DFT results

uncharged 180° domain wall in an NbOI2-type monolayer of NbOBr2, at +4% strain along the metal-oxygen chain axis with the other axis held, started within a pair of chains, two walls per 4 cells | LDA (remark: not checked against measurements; the wall may be at a saddle, and functionals differ widely) | domain-wall energy per unit length (negative when stripes are favoured) 1.77 meV/Å | wall width (from the steepest gradient between rows) 3.0 Å | max. polar off-centering between DWs divided by the monodomain value 1
uncharged 180° domain wall in an SnS-type monolayer of SnS, at +4% strain along the armchair axis with the other axis held, started between two rows, two walls per 6 cells | LDA (remark: not checked against measurements; the wall may be at a saddle, and functionals differ widely) | domain-wall energy per unit length (negative when stripes are favoured) 16.87 meV/Å | max. polar off-centering between DWs divided by the monodomain value 0.23
uncharged 180° domain wall in an SnS-type monolayer of SnSe, at +4% strain along the armchair axis with the other axis held, started on a row with an upper metal, two walls per 10 cells | r2SCAN+rVV10 (remark: not checked against measurements; the wall may be at a saddle, and functionals differ widely) | domain-wall energy per unit length (negative when stripes are favoured) 74.73 meV/Å | wall width (from the steepest gradient between rows) 5.8 Å | max. polar off-centering between DWs divided by the monodomain value 0.99